bare W(110) vs. a-SiO2 (4.1 OH/nm²), initial uptake of MoOCl4 after the inhibitor acetylacetone (enol) (100 Pa; a layer with a one-molecule gap in each cell wherever it stays), precursor pressure at the surface 10 Pa / transition-state theory on r²SCAN+rVV10 (no better than guessing on published processes) (remark: this method missed its lab check on sticking probabilities; first steps on ideal surfaces, not a film's selectivity; one patch of a glass that a learned potential made; the slab has a lower form; this approach missed its lab check on selectivity; uptake on W(110) may be too high) / orders of magnitude by which uptake on W(110) is faster than on SiO2 at 250 °C: 1.2 / orders of magnitude by which uptake on W(110) is faster than on SiO2 at 400 °C: 1.8 / orders of magnitude by which uptake on W(110) is faster than on SiO2 at 550 °C: 2.3
NiAl [Pm-3m], dissolved Ti, rich limits set by the pure elements or spontaneous vacancies, ignoring other compounds / optB86b-vdW on r²SCAN geometries (remark: the same calculation in r2SCAN missed its lab check; this route is in doubt) / Ni-rich equilibrium activation enthalpy of diffusion via V_Ni, with its most stable site as the zero of energy: 6.28 eV / activation energy for Al-vacancy-mediated diffusion at equilibrium under Ni-rich conditions, referenced to the most stable site: 2.50 eV / activation energy for Ni-vacancy-mediated diffusion at equilibrium under Al-rich conditions, referenced to the most stable site: 3.09 eV / Al-rich equilibrium activation enthalpy of diffusion via V_Al, with its most stable site as the zero of energy: 3.57 eV
vitreous SiO2, one H2O molecule, most stable location in one simulation box, center-to-nearest-atom distance in undisturbed glass: 2.75 Å, shortest contact: H···O 1.89 Å / rev-vdW-DF2 on r²SCAN+rVV10 geometries (remark: not checked against measurements; a learned potential made the glass) / insertion energy (from the gas phase, negative when bound): -0.39 eV
diffusion of the pair of substitutional Si and a vacancy on Ti sites along the Σ5 (210)[001] symmetric tilt grain boundary in rock-salt TiN / GGA-PBEsol (remark: not checked against measurements; not relaxed in its magnetic state) / migration barrier along [001]: 3.42 eV / migration barrier along the easiest direction, referenced to bulk: -0.55 eV / migration barrier in the easiest direction minus the bulk's, plus the segregation energy: -1.64 eV
hafnium dioxide (HfO2) [Pca2_1, orthorhombic], oxygen–hafnium divacancy, charge -3, spin 1/2, on the O site with 3 Hf at a mean 2.10 Å, about C1 symmetry, nucleus: O with 3 Hf at 2.05 to 2.16 Å, 2.11 Å from the atom with the most spin / r²SCAN on HSE06 geometries (remark: the electron may be partly the host's own) / nuclear quadrupole coupling constant of ¹⁷O: 2.19 MHz / atomic spin population (Voronoi partitioning): 0.036 electrons
indium gallium oxide (amorphous, 1 In per 5 Ga), Ga atom (bonded to 5 O; 3.10 Å from the defect) at interstitial H (charge -1; as H on metal; nearest metals Ga at 1.7 Å, In at 2.3 Å, Ga at 2.5 Å, In at 2.8 Å and In at 3.1 Å) / HSE06 on r²SCAN geometries (remark: such values missed their lab check; a learned potential made the glass; usually not the lowest form at this charge) / ⁷¹Ga NMR quadrupolar coupling parameter C_Q: 11.2 MHz
reaction WBr5(g) + 9 SiH3Cl(g) → WSi2(s) + 5/2 SiBr2(g) + 9/2 SiCl2(g) + 27/2 H2(g) / r²SCAN+rVV10//rev-vdW-DF2 (remark: this method missed its lab check, putting depositions too far uphill) / ΔE_rxn (electronic): 7.28 eV / free energy change of the reaction at 200 °C, 1 bar of each gas: 0.39 eV / free energy change of the reaction at 300 °C, 1 bar of each gas: -0.88 eV / free energy change of the reaction at 400 °C, 1 bar of each gas: -2.17 eV
carbon (C) [Fd-3m, cubic], ordered substitutional alloy with Ga occupying 1/16 of the C sites, electrically neutral F-43m cell of C15Ga, shear loading along [11-2] on (111), fully relaxed apart from the imposed shear / r²SCAN / relative change in shear-plane spacing at 21% shear strain: 1.0 % / relative change in shear-plane spacing at 22.8% shear strain: 1.1 % / relative change in shear-plane spacing at 23.6% shear strain: 1.1 % / relative change in shear-plane spacing at 24.1% shear strain: 0.9 %
Si(111) terminated with one F per outermost Si atom, etch step (*Si)3Si• + NF3(g) → (*Si)3SiF + NF2(g) (the dangling bond taking F from NF3), 1.15 nm² supercell / r²SCAN+rVV10 (remark: not checked against measurements) / energy of adsorption before the reaction step (negative if bound): -0.22 eV / E_rxn, isolated reactants to isolated products: -3.16 eV / reaction energy to the adsorbed products, referenced to the separated reactants, excluding desorption: -3.29 eV / desorption energy of the volatile product: 0.14 eV
Mo(110) slab with a p(2×1) array of O adatoms in threefold-coordinated hollows (½ monolayer), C atom (in C9H17N2Zr; bonded to 3 H and N; one of 4 alike) of reacted ZrCp(NMe2)3 (split into C9H17N2Zr (on Mo and O) and C2H6N (on Mo)), adsorption density 0.89 nm⁻² / r²SCAN ΔSCF on r²SCAN+rVV10 geometries (remark: not checked against measurements; other products may be lower) / C 1s core-level shift (CLS) referenced to C bonded to 3 H and N in a free ZrCp(NMe2)3 molecule, with the adsorbate-free substrate's work function added: -0.68 eV / initial-state part of the C 1s shift (relative to C bonded to 3 H and N in gaseous ZrCp(NMe2)3, after adding the adsorbate-free surface's work function): 1.27 eV / final-state (screening) part of the C 1s shift (relative to C bonded to 3 H and N in gaseous ZrCp(NMe2)3, after adding the adsorbate-free surface's work function): -1.95 eV
iridium (Ir) [Fm-3m, cubic], substitutional selenium / RPBE + defect scattering theory / dilute-limit defect resistivity per at.%: 5.09 μΩ cm per at.%
Ru(0001)/a-Ti2ON/Ru(0001) sandwich with a roughly 10 Å melt-quenched Ti2ON layer between hcp Ru electrodes, minimum-energy sample out of 3 small ones, bottom layer first, close-packed directions ∥ / r²SCAN + Landauer transport (remark: this method missed its lab check on sharp joins of pure metals; a learned potential made the glass; the film is partly ordered) / RA: 6.24 fΩ m² / 1 − T̄ (T̄ = mean electron transmission probability): 91.3 % / G/A (Landauer): 0.1465 ×10¹⁵ S/m²
In-Ga-Zn oxide (amorphous, 2:1:1 metal atomic ratio), H atom (neighbours Ga at 1.78 Å (which has 4 O), In at 2.03 Å (5 O); nearest O at 2.40 and 2.59 Å) at interstitial H (charge -1; as H on metal; nearest metals Ga at 1.8 Å, In at 2.0 Å, Zn at 2.5 Å, In at 3.1 Å and Ga at 3.2 Å) / HSE06 on r²SCAN geometries (remark: such values missed their lab check, which had only other elements; a learned potential made the glass; usually not the lowest form at this charge) / ²H quadrupole coupling constant C_Q: 0.034 MHz / quadrupole asymmetry parameter η: 0.69
bare Co(0001), reaction MoO2Cl* → MoO2* + Cl* (further dissociation; following MoO2Cl2 → MoO2Cl* + Cl*; the grafted Mo is bonded to four Co of the surface), 0.84 nm² cell / r²SCAN+rVV10 / Bader partial charge of the reacting cobalt atom at the transition state: 0.16 e / Bader partial charge of the reacting molybdenum atom at the transition state: 1.61 e / Bader partial charge of the reacting chlorine atom at the transition state: -0.58 e
transformation of CH3C(O)OOH plus SiH(OH)(SiH3)2 into CH3COOH plus SiH(OH)(SiH3)(OSiH3) under aqueous conditions, in pure water, 1 M undissociated molecules, continuum solvation only / PBE0-D3(BJ)/SMD//B3LYP-D4 (remark: checked against only a few measurements) / reaction free energy at 25 °C: -501.0 kJ mol⁻¹
W segregated at the Σ9 (221)[1-10] symmetric tilt grain boundary in fcc Rh, most favorable segregation site, 1 solute per 0.87 nm² / r²SCAN / closest W-Rh separation at the solute atom: 2.62 Å / net Bader charge of the W solute: 1.20 e / Voronoi volume V_V of solute W: 13.5 Å3
HfO2 (polar orthorhombic Pca2₁) doped with Co on 3.12% of the cation sublattice and charge-balanced by vacancies on 1.56% of O sites, cell and ions relaxed to zero stress, single Hf31CoO63 SQS cell, single-domain state, 1 along the long axis, 3 along P measured from the fluorite phase / r²SCAN (remark: not checked against measurements) / d33 piezoelectric coefficient: -1.3 pm/V / d31 piezoelectric coefficient: -3.6 pm/V / d32 piezoelectric coefficient: -2.0 pm/V / d15 piezoelectric coefficient: -3.5 pm/V / d24 piezoelectric coefficient: 6.5 pm/V / effective piezoelectric coefficient d33,f of a clamped film along c: -2.96 pm/V
amorphous-phase Ga2O3, O atom (bonded to 4 Ga; 3.06 Å from the defect) at an O vacancy (charge 0; the missing O was bonded to 3 Ga; nearest metals Ga at 1.5 Å, Ga at 1.6 Å, Ga at 2.5 Å, Ga at 3.3 Å and Ga at 3.3 Å) / HSE06 on r²SCAN geometries (remark: such values missed their lab check; a learned potential made the glass) / ¹⁷O quadrupolar coupling constant C_Q: -2.98 MHz
polar orthorhombic (Pca21) ZrO2 with Gd on 3.12% of the cation sites, Ga on 3.12% of the cation sites and compensating vacancies on 1.56% of the O sites, stress-free, one quasi-random Zr30GdGaO63 cell / HSE (remark: not checked against measurements) / bulk modulus K (VRH): 200 GPa / shear modulus G (VRH): 95 GPa
hydroxylated (0001) surface of α-Al2O3 with a bridging OH density of 15.3 nm⁻², F atom (bonded to Mo) of intact adsorbed MoF6, adsorption density 0.73 nm⁻² / HSE06 ΔSCF on r²SCAN+rVV10 geometries (remark: not checked against measurements; a bond of the surface opens; less sure, as electrons probably drifted into a level that the hole pulls down; a charge-transfer final state, so the main line may lie higher) / F 1s core-level shift with respect to Mo-bound F in gaseous MoF6: -3.68 eV
Ga-doped tetragonal (P42/nmc) ZrO2 with Ga on 6.25% of cation sites and compensating vacancies on 1.56% of O sites, polar-phase (111) in-plane lattice, ε_∥ = +1%, this phase in its lowest-energy epitaxial orientation, single quasirandom Zr30Ga2O63 supercell / HSE06 on r²SCAN+rVV10 geometries (remark: not checked against measurements) / calculated band gap (counting any defect levels): 5.51 eV
2H-aluminium nitride, interstitial aluminum, charge +2, spin 1/2, about C3v symmetry, nucleus: N with 4 Al at 1.88 to 1.90 Å, 4.72 Å from the atom with the most spin, mean of 3 alike / HSE (remark: this charge is never the stable one; rough, as it's sensitive to the k-mesh) / principal component of A(¹⁴N) with the smallest absolute value: 2.91 MHz / intermediate-magnitude principal value of the ¹⁴N hyperfine tensor: 2.92 MHz / ¹⁴N hyperfine A-tensor eigenvalue with the largest absolute value: 3.34 MHz / core spin-polarisation contribution to the ¹⁴N Fermi contact term: -0.04 MHz
NH3* → NH2* + H* on Co/Si-terminated CoSi(100) / optB88-vdW//rev-vdW-DF2 (remark: the same calculation in rev-vdW-DF2 missed its lab check) / transition-state energy relative to the adsorbed reactant: 1.24 eV / saddle-point energy with respect to the gaseous reactant: 0.02 eV
gaseous W(C11H19N2)2(NtBu)2 (C11H19N2 has SMILES CC(C)(C)c1cc(C(C)(C)C)[n-]n1), from the crystal with space group P21/c, 4 formula units per primitive cell / rev-vdW-DF2 / dipole moment μ: 0.28 D / W-N bond length (avg.): 2.051 Å
bilayer MoS2 (0° twist, sliding from AbA BcB to AbA CaC), 4 GPa out-of-plane compression, bottom-to-top site notation, anions capitalized / rev-vdW-DF2 (remark: not checked against measurements; sensitive to the choice of valence shells) / FK-model line energy of a shear stacking boundary: 1.487 eV/nm / Frenkel-Kontorova tensile soliton energy: 2.403 eV/nm / tensile domain wall width (Frenkel-Kontorova model): 3.97 nm
hydrogenated amorphous silicon carbonitride (SiCN:H) with 39% H (modelled as Si36N22C28H54), reaction Si-CH3 + H2O → Si-OH + CH4 of one molecule with one Si-CH3 bond, at one 1.85 Å bond picked for a low product, with the attacked Si bonded to 2 N and 2 C, and the leaving C to 3 H and 1 Si at angles of 108°, 110° and 114° to the bond / r²SCAN+rVV10 (remark: this method missed its lab check on reaction energies; the glass is a bond-switching model) / E(reacted glass) + E(gas-phase by-product) − E(pristine glass) − E(gas-phase reactant): -1.75 eV
reaction Ru(C2H5)Cp(CO)2* + H* → RuCp(CO)2* + C2H6* on Ru(0001) / harmonic transition-state theory on RPBE//rev-vdW-DF2 / log₁₀(k_1/s⁻¹), forward step, per site with θ = 1 for each adsorbed reactant, T = 200 °C: 1.6 / log₁₀(k_1/s⁻¹), forward step, per site with θ = 1 for each adsorbed reactant, T = 300 °C: 3.7 / log₁₀(k_1/s⁻¹), forward step, per site with θ = 1 for each adsorbed reactant, T = 400 °C: 5.1 / common logarithm of the rate constant of the back reaction in s⁻¹ per site, at 300 °C and unit coverages: -9.1
hydrolysis of the Si–H bond of the silicon cluster model SiH(SiH3)2-H in water, +3 explicit H2O, pure H2O, associative / ωB97M-V/SMD//B3LYP-D4 (remark: this method missed its lab check; in ωB97M-V/SMD it lies below a neighboring minimum, so is no barrier from that side) / ΔG‡(TS1) relative to separated reactants (Si–O formation + 2 H transfers, 25 °C): 123.1 kJ mol⁻¹
aqueous half-reaction [SnF3(OH)(H2O)2] + 2 e⁻ ⇌ [SnF3(OH)]²⁻ + 2 H2O / ωB97M-V/SMD//B3LYP-D4 with no outer waters and a literature proton hydration energy (remark: this method missed its lab check; the method's mean absolute error on like measurements is 0.49 V) / standard electrode potential vs SHE: -0.20 V
hydrogen interstitial close to the amorphous HfO2/amorphous Al2O3 interface, within amorphous Al2O3, 0.8 Å off interface 2, attached to 1 O in charge state q = +1, to 2 Hf in charge state q = -1 / HSE (remark: one site in one model; a metastable level; the H stays a proton, with its electrons on the stack's own atoms; a charge may be bound only by the small cell; its depth differs with its charge; this method missed its lab check; includes rebonding) / vertical defect level above the valence band edge of amorphous HfO2, charge state 0 to +1: 2.93 eV / energy gained by relaxing the defect in charge state +1 from the geometry of charge state 0: 1.97 eV / 1D configuration coordinate offset ΔQ, charge states +1/0: 21.3 amu^½ Å
amorphous In-Ga-Zn oxide (In:Ga:Zn = 1:1:2), O atom (neighbours Ga at 1.86 Å (which has 4 O), Zn at 2.02 Å (4 O), Zn at 2.10 Å (4 O), In at 2.34 Å (5 O); 2.66 Å from the defect) at interstitial H (charge -1; as H on metal; nearest metals Ga at 1.7 Å, In at 1.9 Å, Zn at 2.7 Å, In at 3.1 Å and Zn at 3.2 Å) / r²SCAN ΔSCF (remark: not checked against measurements; a learned potential made the glass; usually not the lowest form at this charge; without the cell's charged background, about 0.2 eV higher per unit of positive charge) / oxygen 1s core-level binding energy minus its mean value in the film without defects: 0.45 eV
a-InGaZnO4 with interstitial H, sample average / r²SCAN (remark: a learned potential made the glass; the activation energy is too high, to judge by measurements) / percolation barrier for migration, referenced to the deepest site, charge +1: 1.33 eV